Zn₃B₂Ge₃C₂ in P-6m2, no. 187 was studied in SCAN, where its atomic volume equals 13 A^3/atom.
Within PBEsol, PtSn₃P₂ in P1, no. 1 (-1.6% biaxial strain in the (001) plane) is found to have an atomic volume of 22 A^3/atom.